formula; symmetry; system; theory; remark; E_surf [J m-2]; measured
orthorhombic HfZrBi (001) surface; No. 62; 14.2-Å-thick slab; DFT (PBEsol); -; 1.49; -
cubic VMnRuCo (110) surface; No. 216; 6.2-Å-thick slab; PET-OMat-S (machine-learned potential); -; 2.20; -
tetragonal GaO (001) surface; No. 92; 11.2-Å-thick slab; DFT (r2SCAN); -; 1.76; -
tetragonal TaPt8 (001) surface; No. 139; 7.8-Å-thick slab; PET-OMat-S (machine-learned potential); -; 2.15; -
Au5CuBi4; I4; (110) surface, 18.2 Å film; hybrid DFT (HSE06); doubtful: it includes the strain energy of another functional's geometry; 0.38; -
orthorhombic BaAg2Te2 (010) surface; No. 62; 6.9-Å-thick slab; DFT (r2SCAN); doubtful: it includes the strain energy of another functional's geometry; 0.47; -
hexagonal AmCl3 (0001) surface; No. 176; 8.2-Å-thick slab; DFT (r2SCAN); doubtful: it includes the strain energy of another functional's geometry; 0.23; -
hexagonal Nb6FeAs2 (10-10) surface; No. 189; 12.2-Å-thick slab; SevenNet-0 (machine-learned potential); -; 1.48; -
La3Ir; Pnma; (100) surface, 3.7 Å film; MACE-MPA-0 (machine-learned potential); -; 0.82; -
PtSn4-type IrSn4 (010) surface; -; 17.2-Å-thick slab; DFT (r2SCAN); -; 0.66; -
tetragonal Mg4Zr5 (100) surface; No. 139; 14.1-Å-thick slab; EAM (force field); -; 1.39; -
VPd2Au; R3m; (11-20) surface, 4.1 Å film; MACE-MPA-0 (machine-learned potential); -; 1.42; -
tetragonal Na2ZnSiSe4 (100) surface; No. 82; 10.0-Å-thick slab; DFT (PBEsol); -; 0.30; -
orthorhombic Al5P2Sb3 (100) surface; No. 44; 4.2-Å-thick slab; r2SCAN+SOC; doubtful: it includes the strain energy of another functional's geometry; 0.58; -
rhombohedral MgScPd4Sn2 (11-20) surface; No. 166; 6.8-Å-thick slab; PET-OMat-S (machine-learned potential); -; 0.92; -
bcc V (10-10) surface; -; 11.1-Å-thick slab; PET-OMat-S (machine-learned potential); -; 2.56; V (bcc, Im-3m): mean surface energy = 2.5 J/m²